Q: What does DFT-PBE give for the (010) α′-Ga<sub>2</sub>S<sub>3</sub> surface (Cc) (thickness t = 9.8 Å)?
A: The mean distance to the nearest neighbour is 2.266 Å, the distance between the film's outermost nuclei is 9.564 Å and the shortest distance between two atoms is 2.196 Å.

Q: What does SevenNet-0 (machine-learned potential) give for the (010) surface of CoNi2Al2 (Imm2) (5.3 Å film)?
A: The surface energy is 1.96 J/m².

Q: What does PET-OMAD-S (machine-learned potential) give for the (100) surface of D022 NbAl3 (I4/mmm) (3.8 Å film)?
A: The surface energy is 2.02 J/m².

Q: What does revPBE give for tetragonal Ge1 O8 Sn2 Zr1 (I-4)?
A: The hole mass (harmonic mean over directions) is 2.939 m_e.

Task: estimate the MACE-MPA-0 (machine-learned potential) result for a substitutional Fe impurity at the Cr site (Fe<sub>Cr</sub>) in NaCl-type CrTe (substituted fraction x = 1/16).
Answer: substitution energy 0.71 eV

Task: estimate the DFT-PBEsol result for L12 LiAl<sub>3</sub>.
Answer: volume 16.0 Å³ per atom

Q: What does DFT-PBE give for the (010) orthorhombic Co1 Ge1 Ni1 Si1 surface (Pmc2<sub>1</sub>) (thickness t = 5.8 Å)?
A: The work function is 3.98 eV.

Q: What does hybrid DFT (HSE06) give for orthorhombic Br2 N2 Nb1 Sc1 (Pmm2)?
A: The calculated smallest direct gap is 1.780 eV.